First-principles data

the reaction Ni(CH3N(CH3)CH2CHN(CH3)CH3)Cl2* → NiCl2* + CH3N(CH3)CH2CHN(CH3)CH3* on Si-terminated NiSi2(111)
functional: harmonic transition-state theory on RPBE//rev-vdW-DF2
remark: the path may rise further; only an estimate, as no saddle converged
log10 of the forward rate coefficient in s⁻¹ at 200 °C: 12.3
log10 of the forward rate coefficient in s⁻¹ at 300 °C: 12.3
log10 of the forward rate coefficient in s⁻¹ at 400 °C: 12.3
log10(k$_{rev}$/s⁻¹) at 300 °C, per site at unit coverages: -2.5

a single Co adatom on one layer of pseudomorphic Rh on Ru(0001)
functional: r²SCAN+rVV10
remark: the added element's arrangement is assumed
nearest-neighbor Rh distance at the lowest-energy site: 2.43 Å
height above the topmost atom of the clean surface at the most stable adsorption site: 1.85 Å
net Bader charge at the lowest-energy adsorption site: 0.36 e
adatom local spin magnetic moment, magnitude, by Hirshfeld analysis at the energetically most favourable site: 2.31 μB
relative energy of the hcp site with respect to the fcc site: -0.034 eV

α-quartz silica (P3$_{2}$21), Ir substitutional on Si, charge -3, spin 1, about C1 symmetry, nucleus: Ir with 4 O at 1.91 to 2.18 Å and 1 Si at 2.23 Å, part of the defect and with the most spin
functional: r²SCAN on HSE06 geometries
remark: transition-metal guests' couplings missed their lab check; the ground state is unsure; the orbital term is left out, and may be large; the isotropic part lacks core polarization; in a test radical the isotropic part was over 25% off the all-electron value
axial ¹⁹³Ir hyperfine coupling b (A∥ = a + 2b): -12.0 MHz

surface-fluorinated α-Al$_{2}$O$_{3}$(0001), 15.3 F nm⁻², reaction Al* + 3 F* + 2 Hdmae(g) → Al vacancy + AlF(dmae)2(g) + 2 HF(g) (dmae = 2-dimethylaminoethoxide) at a top Al atom (originally bonded to 3 O and 3 F), periodic surface cell, 1.37 nm² in area
functional: r²SCAN+rVV10
remark: this method missed its lab check on which materials etch
overall reaction energy, normalized per atom removed: 3.77 eV

gaseous methoxo(methyl)bis(methylcyclopentadienyl)hafnium (Hf(MeCp)2Me(OMe)), Hf atom (bonded to O and 11 C), isolated molecule
functional: r²SCAN ΔSCF on r²SCAN+rVV10 geometries
remark: its lab check passed, but lacked some of these elements; less sure for a transition metal in a compound
Hf 4f7/2 binding energy shift relative to Hf bonded to 4 Cl in gas-phase HfCl$_{4}$: -3.44 eV
initial-state Hf 4f7/2 chemical shift referenced to Hf bonded to 4 Cl atoms in the free HfCl$_{4}$ molecule: -2.89 eV
final-state relaxation contribution to the Hf 4f7/2 chemical shift from hafnium bonded to 4 chlorine atoms in the free HfCl$_{4}$ molecule: -0.55 eV

amorphous In-Ga-Zn-O (In:Ga:Zn = 3:1:1), O atom (neighbours Zn at 1.85 Å (which has 4 O), Zn at 1.93 Å (4 O), In at 2.12 Å (6 O); 2.59 Å from the defect) at interstitial H (charge 0; as H on metal; nearest metals Zn at 1.7 Å, In at 1.9 Å, In at 3.4 Å, In at 3.5 Å and Zn at 3.6 Å)
functional: LAK on r²SCAN geometries
remark: a learned potential made the glass; the structure isn't a minimum in HSE06; this form is never the stable one in HSE06
isotropic component of the ¹⁷O hyperfine tensor: -34.5 MHz
principal ¹⁷O HFCC (smallest in magnitude): -13.7 MHz
intermediate-magnitude ¹⁷O A-tensor principal component: -13.8 MHz
largest-magnitude principal component of the oxygen-17 hyperfine interaction: -76.1 MHz

amorphous In-Ga-Zn oxide (In:Ga:Zn = 4:1:1), Zn atom (bonded to 4 O and 1 H; to 5 O without the defect; 2.19 Å from the defect) at an O vacancy holding one H (charge +1; as H on metal; the missing O was bonded to 2 In, 1 Ga and 1 Zn; nearest metals Ga at 2.0 Å, Zn at 2.2 Å, In at 2.4 Å, In at 2.6 Å and In at 2.8 Å)
functional: HSE06 on r²SCAN geometries
remark: such values missed their lab check; a learned potential made the glass; the sign means little, as η is near 1
zinc-67 quadrupolar coupling C_Q: -21.3 MHz

a-Sc$_{2}$O$_{3}$, reaction Sc-O + H2O → Sc-OH + H-O of one molecule with one Sc-O bond, one typical reaction site, bond length 2.31 Å, first shell of the attacked Sc: 7 O, of the leaving O: 4 Sc at 90°, 100° and 132° to the bond
functional: rev-vdW-DF2 on r²SCAN+rVV10 geometries
remark: barely checked against measurements; a learned potential made the glass; other bonds change too; probably about 0.2 eV too low, to judge by coupled cluster on molecules; the search is unsure in glasses with a metal; a higher saddle may lie on the way
transition-state energy relative to the gas-phase molecule and pristine glass: 1.82 eV

H$_{2}$O adsorbate on the Al/Co-terminated CoAl(110) facet
functional: rev-vdW-DF2
remark: this method missed its lab check
surface binding energy of the adsorbate, E$_{b}$ (negative if bound): -0.45 eV

amorphous In-Ga-Zn-O (In:Ga:Zn = 1:2:1), Ga atom (neighbours O at 1.84, 1.91 and 1.96 Å; nearest metal Zn at 2.84 Å; 1.71 Å from the defect) with the most spin in its sphere at an O vacancy (charge +1; the missing O was bonded to 1 In and 2 Ga; nearest metals Ga at 1.7 Å, In at 2.7 Å, Ga at 2.9 Å, Ga at 3.0 Å and Zn at 3.1 Å)
functional: r2SCAN meta-GGA
remark: not checked against measurements; a learned potential made the glass; this method's Ga and In couplings were 30 to 70% too small in two measured radicals; the isotropic part lacks core polarization; this form is never the stable one in HSE06
⁶⁹Ga isotropic hyperfine coupling constant: 3565 MHz
⁶⁹Ga hyperfine tensor eigenvalue closest to zero: 3485 MHz
intermediate-magnitude principal component of the gallium-69 hyperfine interaction: 3486 MHz
principal ⁶⁹Ga hyperfine coupling constant of largest magnitude: 3723 MHz

2H-tungsten disulfide, H interstitial, 2H polytype, at the measured lattice, charge -1, Cs symmetry, local vibrational mode: the highest of 4, mainly a stretch of S-H
functional: r2SCAN meta-GGA
mode kinetic energy fraction on the defect H: 0.98
tilt of the defect H atom's oscillation direction away from the c-axis: 50 °

hydroxylated m-ZrO$_{2}$ ($\bar{1}$11) surface, bridging OH density 4.5 nm⁻², following replacement of 3.0 OH nm⁻² by Cl, reaction OH(surface) + 1/2 Cl2(g) → Cl(surface) + 1/2 O2(g) + 1/2 H2(g), periodic surface cell, 1.33 nm² in area
functional: RPBE//r²SCAN+rVV10
remark: not checked against measurements
mean ΔE$_{rxn}$ from zero up to this coverage: 1.07 eV

L12 Pt$_{3}$Sn (Pm$\bar{3}$m), cell and coordinates from the r²SCAN meta-GGA
functional: r²SCAN+SOC
remark: the lattice has imaginary phonons at 295 K in one or more functionals
ballistic conductance per unit area across the (001) plane: 0.189 ×10¹⁵ S/m²
ballistic conductance per unit area across the (110) plane: 0.204 ×10¹⁵ S/m²
ballistic conductance per unit area across the (111) plane: 0.207 ×10¹⁵ S/m²

gaseous Rh(MeCp)(C4H6), C4H6: butadiene
functional: ωB97M-V//PBE0-D3(BJ)
ground-state spin multiplicity, M = 2S + 1: 1

the gas-phase reaction Al(CH3CH(CH2)CH3)Cl2 → AlCl2 + CH3CH(CH2)CH3
functional: ωB97M(2)//PBE0-D3(BJ)
remark: not checked against measurements
ΔH$_{rxn}$ at 298 K: 338.7 kJ mol⁻¹

amorphous Ga$_{2}$O$_{3}$, O atom (bonded to 3 Ga; 3.43 Å from the defect) at interstitial H (charge +1; as a hydroxyl; nearest metals Ga at 2.3 Å, Ga at 2.4 Å, Ga at 2.4 Å, Ga at 2.8 Å and Ga at 3.0 Å)
functional: r2SCAN meta-GGA
remark: not checked against measurements; a learned potential made the glass; without the cell's charged background, about 0.2 eV higher per unit of positive charge; with the core hole its sign may differ
O 1s binding energy shift in the initial-state approximation, relative to the O mean in the pristine film: -0.04 eV
initial-state O 1s core-level shift (CLS) from the same atom's binding energy in the pristine structure: 0.07 eV